Simulation summary

[optB88-vdW] Hf8Al in No. 139, (001) slab, 6.4 Å thick film: density of states within about 0.2 eV of the Fermi level = 1.120 states/eV per atom
[DFT-r2SCAN] cubic Laves phase LaAl2, Cd incorporated on the Al sublattice, 1 in every 32 substituted: substitution energy = 0.33 eV
[DFT-HSE06] InAlSbAs in No. 156, (11-20) slab, 13.0 Å thick film: ionization potential = 5.29 eV
[MACE-MPA-0 (machine-learned potential)] CaFeSn3 in No. 107: lowest optical phonon at the zone centre (negative if imaginary) = 53.49 cm⁻¹
[DFT-PBEsol] 1T-VS2: net magnetic moment = 0.20 μB per atom
[DFT-PBEsol] Ba2CaWO6 in C2/m, (010) surface, 11.8 Å film: ionization potential = 5.27 eV
[DFT-PBEsol] InGaAl6N8 in P3m1 (remark: doubtful): static dielectric constant = 9.5
[DFT-r2SCAN] SrSnS3 in No. 148, (11-20) slab, 13.6 Å thick film: calculated smallest direct gap = 1.744 eV
[DFT-PBEsol] TaMoN in No. 160: bulk modulus = 302 GPa
[vdW-DF2] MgCdSTe in No. 25, neutral S on the Te site, supercell size: 32 atoms: calculated widest gap near the Fermi level = 0.644 eV, calculated gap between filled and empty levels = 0.644 eV
[RS-DDH] monazite-type CaSO4 in No. 14, neutral vacant O site (site 3 of 4), supercell size: 24 atoms: calculated widest gap near the Fermi level = 8.716 eV, calculated gap between filled and empty levels = 8.716 eV
[DFT (LDA)] LiAgCl2 in I-42d, Se substituting for Cl, 1 in 16 (remark: doubtful: it includes the strain energy of another functional's geometry): substitution energy = 2.14 eV
[HISS] ζ-Fe2N-type W2C: density of states within about 0.4 eV of the Fermi level = 0.362 states/eV per atom
[r2SCAN+D3(BJ)] PtCu6 in No. 166: density of states within about 0.2 eV of the Fermi level = 0.287 states/eV per atom
[DFT-PBEsol] TaNb2CrN2 in P4/nmm, (100) surface, 6.1 Å film: density of states within about 0.2 eV of the Fermi level = 0.780 states/eV per atom
[r2SCAN+rVV10] ZnHfN2 in No. 156, (11-20) slab, 8.1 Å thick film: ionization potential = 4.57 eV
[DFT-PBEsol] Al7P4As3 in No. 146, S incorporated on the P sublattice (site 2 of 2), 1 in every 12 substituted: substitution energy = 0.10 eV
[DFT-PBEsol] AlAsO4 in Cmmm, F substituting for O (next to 2 Al and 1 As), 1 in 32: substitution energy = 0.27 eV
[DFT-PBEsol] MnFe2Al3, (101) film, about 8 Å thick ({310} on the underlying cubic axes): density of states within about 0.2 eV of the Fermi level = 1.082 states/eV per atom, largest spin moment on one atom = 2.698 μB
[DFT-r2SCAN] Mo3As in No. 223: lattice constant a = 4.942 Å, density = 9.983 g/cm³, mean distance to the nearest neighbour = 2.544 Å, mean distance from As to its 12 nearest neighbours = 2.763 Å
[DFT-PBEsol] CdAs2 in I4122, Ru substituting for Cd, 1 in 8 (remark: doubtful): substitution energy = 2.17 eV
[r2SCAN+rVV10] PbSnTe2 in No. 38: lattice constant a = 4.613 Å, lattice constant b = 4.531 Å, lattice constant c = 12.56 Å, density = 7.353 g/cm³, mean distance to the nearest neighbour = 2.967 Å, mean spacing of the layers = 6.279 Å
[DFT-PBEsol] Al3As2Sb in No. 186, (10-10) slab, 3.6 Å thick film: electron affinity = 3.38 eV
[r2SCAN+rVV10] RbCoO6I in P312, neutral O interstitial, 27-atom cell: density of states within about 0.4 eV of the Fermi level = 0.096 states/eV per atom, spin polarisation near the Fermi level = -75.29 %, net spin moment of the cell = 3 μB, largest spin moment on one atom = 0.761 μB
[MACE-MPA-0 (machine-learned potential)] NiCo2Si2 in Pmma: volume = 11.6 Å³ per atom
[PET-OMat-S (machine-learned potential)] MnFe2Ni in No. 99: formation energy = 0.02 eV per atom
[r2SCAN+D3(BJ)] InGaSe2 in Pmma, sheet, 2 layers: mean electron effective mass = 0.17 electron masses
[DFT-PBEsol] Ni2In3 in No. 164, Nb incorporated on the Ni sublattice, 1 in every 12 substituted (remark: doubtful): substitution energy = 1.96 eV
[DFT-PBEsol] AlGa3Ge2O10 in No. 8: energy of mixing from Ga2GeO5 and Al2GeO5 in the Cmcm structure = 4.13 meV/atom
[HISS] BaAgSi in No. 194, (11-20) slab, 10.9 Å thick film: density of states within about 0.2 eV of the Fermi level = 0.661 states/eV per atom
[DFT-r2SCAN] EuTl3 in Pm-3m: net magnetic moment = 1.80 μB per atom
[r2SCAN+SOC] GdCu2Ge2 in I4/mmm, (100) surface, 6.0 Å film: work function = 4.33 eV